Within GGA-PBEsol, tetragonal B2NP (#115) (P = 6 GPa) is found to have a mean atomic volume of 8.4 A^3/atom.

Within PET-OMAD-S (machine-learned potential), monoclinic ScGa5N6 (#8) is found to have a mean atomic volume of 11.8 A^3/atom.

Within r2SCAN+rVV10, rhombohedral Lu2PdZnO6 (#148) is found to have a mean atomic volume of 11.5 A^3/atom.

MgZnO2 (Cmmm) (-1.5% biaxial strain in the (001) plane) was studied in r²SCAN, where its mean atomic volume equals 12.2 A^3/atom.